HSE06 predicts that Sn7S5Se2 in C2/m, no. 12 (remark: doubtful: it includes the strain energy of another functional's geometry) has a ΔE_f of -0.35 eV atom⁻¹.
RPA@r2SCAN predicts that MoCr2InB4 in Pmmm, no. 47 has a ΔE_f of -0.25 eV atom⁻¹.
revTPSS gives Mg4HgS5 in R-3m a ΔE_f of -1.22 eV atom⁻¹.
OFR2 gives TiIr2 in Pnma, no. 62 a ΔE_f of -0.78 eV atom⁻¹.
PET-OMAD-S (machine-learned potential) gives Bi2In2Sb2Te9 in C2/m, no. 12 (remark: doubtful: it includes the strain energy of another functional's geometry) a ΔE_f of -0.20 eV atom⁻¹.
rSCAN gives Ge3SeTe2 in P3m1, no. 156 a ΔE_f of -0.07 eV atom⁻¹.
SCAN gives ordered Mg0.5Hg0.5S in Pmc21, no. 26 (remark: doubtful: it includes the strain energy of another functional's geometry) a ΔE_f of -0.91 eV atom⁻¹.
r2SCAN predicts that PbHgSe2 in P4/mmm has a ΔE_f of -0.11 eV atom⁻¹.